Computed values

Crystal, Space group, Case, Functional, Result
TiTaC₂, P-3m1, "(10-10) face, d_slab = 8.9 Å", r²SCAN, "near-Fermi-level density of states (DOS, window half-width ≈ 0.2 eV) 0.269 states/eV per atom"
Na₃Mn₂SbO₆, C2/m, "zinc substitutional on manganese, site fraction 1/6", GGA-PBEsol, substitution energy -0.3 eV